First-principles data

Compound & Symmetry & System & Theory & Remark & Magnetic moment [Bohr magnetons per atom] & experiment \\
\hline
Mn$_2$FeNi & P4/mmm & - & PBE & - & 1.9 & - \\
Li$_3$Fe$_3$PdO$_8$ & R$\bar{3}$m & - & PBEsol & - & 1.0 & - \\
V4Co7Ge6 & Im-3m & - & PBE & - & 0.3 & - \\
V$_3$MoO$_6$ & R3 & in the unit cell of Nb$_3$MoO$_6$ & r2SCAN & doubtful & 0.3 & - \\
NiTiCl$_6$ & R3 & biaxial ε$_∥$ = -1.5%, (0001) plane & revPBE & - & 0.2 & - \\
NaLaRu$_2$O$_6$ & P4/mmm & in the unit cell of NaLaSn$_2$O$_6$ & optB88-vdW & - & 0.3 & - \\
HoAgS$_2$ & I4$_1$/amd & - & PBEsol & - & 1.0 & - \\
Lu2CoIn3 & P63/mmc & spins alternating (0001) planes & PBEsol & - & 0.0 & - \\
RbFeF3 & Pm-3m & - & SCAN & not the ground state & 0.0 & RbFeF3 (phase not stated): saturation moment per atom 0.103 μB (1.46 K, weak spontaneous moment) \\
Pt2MnGa & Fm-3m & - & PBEsol & - & 1.0 & - \\
SrVBi$_2$ & I4/mmm & biaxial ε$_∥$ = -1.5%, (001) plane & r2SCAN & - & 0.8 & - \\
Co$_6$PtPd & P4/mmm & - & PW91 & - & 1.4 & - \\